1. cation-anion co-doped m-ZrO$_{2}$ (P21/c), Ta on 6.25% of cation sites, N on 3.12% of anion sites, stress-free, Zr$_{30}$Ta$_{2}$O$_{62}$N$_{2}$ SQS supercell, one configuration: r2SCAN+rVV10 mean Born effective charge on Ta atoms 6.09 e, mean Born effective charge on Zr atoms 5.33 e, mean Born effective charge on O atoms -2.67 e, mean Born effective charge on N atoms -3.26 e